First-principles data

Formula & Symmetry & System & Functional & Remark & Residual resistivity [μΩ cm] & Residual resistivity per defect concentration [μΩ cm per % of sites] \\
\hline
W & Im-3m & randomly placed Ni atoms on W sites, 12.0 per 100 lattice sites, atoms at rest, averaged over directions & LDA + Kubo-Greenwood on PBEsol geometries & - & 61.3 & 5.1 \\
Al (aluminum) & Fm-3m & F randomly substituted for Al, 2.9 per 100 lattice sites, atoms at rest, averaged over directions & PBEsol + Kubo-Greenwood & many defects may have changed form on relaxing & 8.8 & 3.1 \\
Rh (rhodium) & Fm-3m & Ge randomly substituted for Rh, 2.9 per 100 lattice sites, atoms at rest, averaged over directions & r²SCAN + Kubo-Greenwood on PBEsol geometries & - & 10.0 & 3.5 \\
Ru (ruthenium) & P63/mmc & Mg randomly substituted for Ru, 12.0 per 100 lattice sites, atoms at rest, averaged over directions & PBEsol + Kubo-Greenwood & - & 65.4 & 5.5 \\